Simulation summary

* α-cristobalite SiO2(101) with 4.9 single silanols per nm², etch step (*O)3Si(NH2) + H2O(g) → (*O)2Si(NH2)(OH) + *OH (H2O breaking the Si-O back bond), 1.63 nm² cell: RPBE//r2SCAN+rVV10 (remark: r2SCAN+rVV10 missed its lab check on barriers) activation barrier (from the adsorbed state) 1.93 eV